Im-3m Li(111) on P63/mmc Ti3Al(0001) was studied in r2SCAN+rVV10, where its work of separation equals 1.99 J/m², its shortest distance across equals 2.78 Å and its contact potential equals -1.43 eV.
Ga₂AsSb(001) contacted by La was studied in DFT-r2SCAN, where its interface energy equals -4.08 J/m².
Within r2SCAN+rVV10, an Au(111) coating on Ca-terminated CaSnO₃(010) (remark: this method failed a lab check: a work of adhesion's change between two substrates) is found to have a work of separation of 0.840 J/m², a work of adhesion (at most twice the metal's surface energy) of 0.835 J/m² and a contact angle of 109 degrees.
tetragonal ZrO₂(001) on top of Sr₃V₂O₈(011̄2) was studied in r2SCAN+rVV10 with HSE06 band edges, where its valence offset (film less substrate) equals 0.287 eV and its conduction offset (film less substrate) equals 0.746 eV.
Within r2SCAN+rVV10, Fe₃C(010) with a Nb₅N₆(0001) overlayer is found to have a work of separation of 2.93 J/m², a shortest distance across of 2.24 Å and a contact potential of -0.696 eV.
1L-SnSe supported on Ag(111) was studied in r2SCAN+rVV10 with HSE06 band edges (remark: this method failed a lab check: a barrier's change between two contacts, against spectra), where its electron barrier equals 0.671 eV and its hole barrier equals 0.874 eV.
Pmmn CuTe(001) on F-43m ZnSe(110) was studied in r2SCAN+rVV10 (remark: this method failed a lab check: work of separation), where its work of separation equals 0.265 J/m².
Within r2SCAN+rVV10 with HSE06 band edges, SiB₃(010) on top of Ge(100), lattice match 2 is found to have a valence offset (film less substrate) of -0.731 eV and a conduction offset (film less substrate) of 0.788 eV.
Within r2SCAN+rVV10 with HSE06 band edges, SrO₂(001) on top of perovskite CaSnO₃(010) is found to have a valence offset (film less substrate) of 0.836 eV and a conduction offset (film less substrate) of 1.33 eV.
Within r2SCAN+rVV10, I4/mmm Ba2PbO4(001) on P63/mmc MoTe2(0001) is found to have a work of separation of 0.412 J/m², a shortest distance across of 3.54 Å and an interface dipole of -0.780 eV.
Within HSE06 with r2SCAN's spin-orbit shift, monolayer GaTe stacked on monolayer PtTe₂ is found to have a calculated lower sheet's gap of 0.646 eV and a calculated upper sheet's gap of 2.11 eV.
Sc₂Si₂O₇(110) with an AgLaOS(001) overlayer was studied in r2SCAN+rVV10, where its work of separation equals 0.684 J/m², its shortest distance across equals 2.19 Å and its interface dipole equals -0.416 eV.
Y₂O₃(110) with a NaBr(100) overlayer was studied in r2SCAN+rVV10, where its work of separation equals 0.580 J/m², its shortest distance across equals 2.25 Å and its interface dipole equals 0.713 eV.
Within r2SCAN+rVV10, Fm-3m Co(110) on F-43m CdSe(110) (remark: this method failed a lab check: work of separation) is found to have a work of separation of 1.75 J/m².
Within DFT-r2SCAN, MoZr in contact with HfO₂ (remark: a learned potential made the glass) is found to have a work function of the parted electrode of 3.50 eV and a unrelaxed work of separation of 3.09 J/m².
F-43m AlP(111)A on Pnma YCuS2(001) was studied in r2SCAN+rVV10, where its work of separation equals 0.846 J/m², its shortest distance across equals 2.21 Å and its interface dipole equals 0.288 eV.